DFT results

Crystal  System  Functional  Remark  Isotropic HFCC of ²⁹Si [MHz]  ²⁹Si dipolar hyperfine coupling T (A∥ = a_iso + 2T) [MHz]
4H-carborundum  substitutional Ru impurity at the Si site, 4H polytype, charge +1, spin 1/2, on the hexagonal site of Si, about C1 symmetry, nucleus: Si with 4 C at 1.88 to 1.90 Å, 3.12 Å from the atom with the most spin  PBEsol on HSE06 geometries  sensitive to the k-mesh; the isotropic part lacks core polarization  -7.17  -3.65
diamond cubic elemental silicon  pair made of a substitutional Au impurity and the Li interstitial, charge +1, spin 3/2, about C3v symmetry, nucleus: Si with 4 Si at 2.36 Å, 5.96 Å from the atom with the most spin, mean of 6 alike  r²SCAN on HSE06 geometries  the ground state is unsure; the isotropic part lacks core polarization  -7.07  -1.55